DFT results

crystal & symmetry & system & measured & functional & remark & result \\
\hline
TiNb2 & P6_3/mmc & - & - & SCAN & - & DOS within ~0.4 eV of E_F 1.132 states/eV per atom \\
rock-salt SrS & Fm-3m & -0.8% uniaxial strain along [111] & unstrained SrS (NaCl type, Fm-3m): smallest direct gap 4.83 eV (single crystal, 2 K, direct gap at X point) & rSCAN & - & calculated smallest direct gap 3.374 eV \\
Cs2Hg3Ti2S8 & P-1 & - & - & HSE12s & doubtful & reciprocal of the direction-averaged inverse hole effective mass 3.048 m0 \\
ErSc3In2N6 & P3m1 & - & - & SOGGA & doubtful: the cell isn't fully relaxed & magnetic moment 0.2 μ_B/atom \\
Ba4Pb3O10 & I4/mmm & - & - & LDA & doubtful: it includes the strain energy of another functional's geometry & ΔH_f -2.2 eV per atom \\
RbCa2TaO5 & Immm & - & - & PBEsol & - & static dielectric constant ε_0 23 \\
CdPbF6 & R-3 & on the lattice of MgPbF6 & - & PBEsol & - & lowest zone-centre optic mode frequency (negative when imaginary) 84.79 cm^-1 \\
VB2 & R-3m & on the lattice of CrB2 & - & r2SCAN & - & DOS within ~0.2 eV of E_F 0.157 states/eV per atom \\